{"formula": "PbSbTeSeI", "sg": "R-3m", "case": "(10-11) face", "xc": "r2SCAN+rVV10", "γ_surf [J/m2]": 0.3}